Simulation summary

With PET-MAD (a learned potential), we obtain for a Σ11(113) grain boundary in Cu with Si for its tight atom a per-defect segregation energy of 0.262 eV, an interfacial energy of the grain boundary of 0.74 J m-2 and a GB excess volume of 1.24 Å.
With r2SCAN (on a learned potential's structure), we obtain for the C-doped Ru (11-22) GB (interstitial site 2) a RA of 0.5893 fΩ m².
Calculations on P at film void site 3 (neighbors Pt ×5, Si ×3) in a-Pt₀.₅₀Si₀.₅₀/Si contact stack sample #3 with PET-MAD (a learned potential, unrelaxed) yield an energy of segregation from the bulk of 2.84 eV.
With r2SCAN (four layers), we obtain for oxygen on Os(0001) at +5% strain a ΔE_ads(O, θ = 1/4 ML) of -3.10 eV, an oxygen adsorption energy for the coverage step from 1/4 to 1/2 ML of -2.45 eV, a work-function change Δφ at 1/4 monolayer of -0.04 eV and a vertical vibrational frequency of oxygen at a coverage of 1/4 monolayer of 453 1/cm.
Calculations on an oxygen adlayer on a Zr(0001) slab strained by +2% with PET-MAD (a learned potential) yield a ΔE_ads(O, θ = 1/4 ML) of -7.21 eV, an oxygen adsorption energy for the coverage step from 1/4 to 1/2 ML of -6.86 eV, an O adsorption energy (θ = 1/2 → 1 ML) of -6.68 eV and a vertical vibrational frequency of oxygen at a coverage of 1/4 monolayer of 448 1/cm.
With HSE, we obtain for C migration along S_O-Si⁴⁺-O at the Si(110)/SiO₂ interface under -0.1% strain (model A, around site 7, Si-O-Si angles 128° and 145°) a defect formation energy E_form, taking the atom in crystalline silicon as the reference of 3.35 eV and a site energy difference (final site minus initial site) of 0.456 eV.
With PET-MAD (a learned potential), we obtain for Cs hopping along Al(for Si⁴⁺)-O-Si⁴⁺ in amorphous SiO2, model A (across 1: Si-O-Si 119°) a defect formation energy E_form, taking the atom in crystalline silicon as the reference of -10.3 eV and a site energy difference (final site minus initial site) of -0.136 eV.
With PET-MAD (a learned potential, unrelaxed), we obtain for P for Ge in plane 5 (site 8, with 1 Ge and 3 Si as neighbours) at a contact of amorphous Ti0.50(Si,Ge)0.50 on Si0.5Ge0.5, wide sample 3 an energy of segregation from the bulk of -0.0843 eV.